First-principles data

According to PET-OMAD-S (machine-learned potential), Mg3RhCu2 in #164 has an average volume per atom of 14.9 Å³ per atom.

According to r2SCAN+rVV10, Pb substituting for In (site 1 of 4) in In4Ga4Se7Te in Pm (1 in 8) has a calculated largest gap near EF of 0.203 eV and a calculated energy gap between occupied and unoccupied states of 0.000 eV.

According to OFR2, Sb on the Ta site (Sb_Ta) (13-fold site) in Ta2Se in #129 (Sb doping level: 25%) (remark: doubtful: the average over energy may be far from the value at the Fermi level itself, and can even change the other way) has a DOS near EF (about ±0.4 eV) of 0.548 states/eV per atom.

At the rVV10 level, a sheet of PbMn2I6 in C2/m (2 layers) shows a maximum spin magnetic moment on a single atom of 4.534 μ_B.